First-principles data

compound	symmetry	theory	result
Ca12Ga8Al3SbSi12N36	P1	r2SCAN	mass density 3.97 g/cm³; cohesive energy E_c 5.23 eV atom⁻¹
Tl4Hf5O12	P-3	r²SCAN+rVV10	mass density 9.57 g/cm³; energy relative to the most stable decomposition products 126 meV/atom; cohesive energy E_c 6.50 eV atom⁻¹
Hf2N2Te	P-3m1, #164	r²SCAN+rVV10	mass density 10.50 g/cm³; energy relative to the most stable decomposition products -26 meV/atom; cohesive energy E_c 6.80 eV atom⁻¹; density of states at the Fermi level 0.09 per eV per atom
Bi3Ga5O12	P2, #3	r2SCAN	mass density 7.22 g/cm³; energy relative to the most stable decomposition products 31 meV/atom; cohesive energy E_c 4.53 eV atom⁻¹
RbCuS2	Cmcm, #63	r2SCAN	mass density 2.76 g/cm³; energy relative to the most stable decomposition products 63 meV/atom; cohesive energy E_c 3.32 eV atom⁻¹
Os3AsP5	Pmn21, #31	r²SCAN+rVV10	mass density 9.81 g/cm³; energy relative to the most stable decomposition products 12 meV/atom; cohesive energy E_c 5.72 eV atom⁻¹
Ca2Sc8N9	R-3m, #166	r2SCAN	mass density 3.85 g/cm³; energy relative to the most stable decomposition products 41 meV/atom; cohesive energy E_c 6.11 eV atom⁻¹; density of states at the Fermi level 0.03 per eV per atom
Cs2Mo6Se3S3	P-3, #147	r²SCAN+rVV10	mass density 5.72 g/cm³; energy relative to the most stable decomposition products 3 meV/atom; cohesive energy E_c 4.83 eV atom⁻¹